Computed values

## Pt2Ag5 (space group C2/m)
HSEsol+SOC results
average volume per atom: 16 Å³ per atom

## SrGa2O4 (space group Pnma)
rMS-RPBEl results
remark: doubtful: it includes the strain energy of another functional's geometry
ΔEf: -1.9 eV/atom